First-principles data

[LAK on r²SCAN geometries] In-Ga-Zn oxide (amorphous, 5:1:3 metal atomic ratio), O atom (bonded to 2 In and 2 Zn; 3.28 Å from the defect) at an O vacancy (charge +2; the missing O was bonded to 2 In and 1 Ga; nearest metals In at 1.4 Å, In at 2.5 Å, Zn at 2.9 Å, Ga at 3.0 Å and Zn at 3.3 Å) (remark: such values missed their lab check; a learned potential made the glass; includes a lasting rearrangement of the glass): ¹⁷O NMR quadrupolar coupling parameter C_Q = -2.31 MHz
[DFT-r2SCAN] amorphous gallium-zinc oxide (2:1 Ga:Zn), Ga atom (bonded to 4 O; 3.07 Å from the defect) at an O vacancy (charge 0; the missing O was bonded to 2 Ga and 1 Zn; nearest metals Ga at 1.4 Å, Ga at 1.5 Å, Zn at 2.1 Å, Zn at 3.1 Å and Ga at 3.1 Å) (remark: not checked against measurements; a learned potential made the glass; with the core hole its sign may differ): initial-state Ga 1s binding energy relative to the average for gallium in the defect-free film = -0.21 eV, initial-state chemical shift of the Ga 1s XPS binding energy from the same atom's defect-free value = -0.01 eV
[ωB97M-V/SMD//B3LYP-D4] aqueous-phase Si–H hydrolysis of SiH(OH)2-H by H2O, 3 further explicit waters, in pure water, associative path (remark: this method missed its lab check): E_el(reactant complex) − E_el(separated reactants) = -34.4 kJ mol⁻¹, ΔE_elec of TS1 (Si–O formation, H transfer) vs. separated reactants = 33.2 kJ mol⁻¹, electronic energy of the intermediate (IM, adduct) relative to the separated-reactant asymptote = 28.6 kJ mol⁻¹, ΔE_el(TS2, Si–H cleavage + H transfer) vs. separated reactants = 57.7 kJ mol⁻¹, electronic energy of the post-reaction complex with respect to the separated reactants = -100.7 kJ mol⁻¹
[HISS] Ga_As defect near the interface between Al2O3 and As-terminated GaAs(001), 6.5 Å into the GaAs from interface 2, the lower As-terminated (001) face of GaAs against Al2O3, at a site bonded to 4 Ga (remark: one site in one model; shallow levels aren't counted): charge state with minimum formation energy at the GaAs VBM = 1 e, favored charge state under n-type-limit conditions, E_F = E_C of GaAs = -2 e
[RPBE//r²SCAN+rVV10] α-cristobalite SiO2(101) surface with 4.9 single silanol groups/nm², reaction Y-O-H* + SiH(NMe2)3 → Y-O-SiH(NMe2)2* + HNMe2 (next cycle's ligand exchange; following O-H* + YCp3 → O-Y(C5H5)2* + CpH and then O-Y(C5H5)2* + H2O → O-Y(C5H5)(OH)* + CpH and then O-Y(C5H5)(OH)* + H2O → O-Y(OH)2* + CpH; the grafted Y is bonded to three O and one OH of the surface), 1.63 nm² cell (remark: r2SCAN+rVV10 missed its lab check on barriers; a barrierless path may exist; a higher saddle may lie on the way; a surface group had already gained or lost an atom, unlike in the equation; the reference surface relaxed to a lower form; the starting fragment isn't quite the equation's): reaction barrier with respect to the adsorbed initial state = 0.87 eV, energy of the activated complex with the isolated reactants taken as zero = 1.19 eV, reverse barrier height measured from the adsorbed product state = 1.32 eV, largest energy rise from any state to any later state along the reaction coordinate, including product desorption = 1.19 eV
[DFT-r2SCAN] wurtzite zinc oxide, nearest-neighbor Ag_Zn–Na_Zn pair, charge 0, Cs symmetry: average distance between the defect Na atom and 4 neighboring O atoms = 2.192 Å, net μ_spin = 2 μ_B
[PBEsol ΔSCF on r²SCAN+rVV10 geometries] clean C54-TiSi2(001), Mo atom (in C6MoO5; bonded to 6 C) of reacted Mo(CO)6 (split into C6MoO5 (on Si and Ti) and O (on Si and Ti)), coverage 0.64 per nm² (remark: not checked against measurements; the thin slab distorts; the surface is metastable, as it has a lower form; other products may be lower; less sure for a transition metal in a compound): Mo 3d5/2 core-level shift vs. Mo bonded to 6 C in gaseous molybdenum hexacarbonyl (adsorbate-free surface work function added) = -2.77 eV
[DFT-r2SCAN] S at the coincidence-site interface formed by joining Cu(111) to Mo(110), substituting on the most compressed Cu site, one solute atom per 1.11 nm², matched at 10:8 surface cells, rotated by 5.3°, Mo strained by 0.3% and -1.7% (remark: not checked against measurements; an idealized interface, with no sites tried inside the Mo): energy change on moving the solute from a substitutional site in bulk Cu to the segregation site = -0.04 eV